At the r2SCAN on r2SCAN+rVV10 geometries level, a Hf atom (in a molecule with no bond to the surface; bonded to 12 C) of intact adsorbed HfCp2Me2 on α-cristobalite SiO2(101) surface with 4.9 single silanol groups per nm² (surface concentration Γ = 0.61 nm⁻²) shows a ground-state QTAIM charge of Hf of 2.12 e, a Bader charge of Hf with the core hole (hole charge included) of 1.99 e and a core-hole-induced increase in the adsorbate's Bader electron count (overestimates CT) of 0.05.
At the DFT-r2SCAN level, the (Sr_{Hf}–v_{O}) defect complex in ZrHfO4 in No. 7 (polar orthorhombic phase, Hf and Zr in alternate (001) planes, charge -2, on the O site with 2 Hf at 2.04 to 2.13 Å and 1 Zr at 2.17 Å, atom: Hf with 6 O at 2.03 to 2.24 Å, 2.2 Å from the defect) (remark: the vacancy's electrons may be shared out unevenly) shows a Hf Bader charge q (ground state) of 2.21 e and a shift in the QTAIM atomic charge of Hf from its value in the defect-free crystal of -0.45 e.
According to DFT-r2SCAN, the (C_{Si}–Hf_{Si}) defect complex in β-Si3N4 in No. 176 (charge -2, atom: Hf with 5 N at 2.02 to 2.29 Å, part of the defect) has a Hf Bader charge q (ground state) of 2.41 e.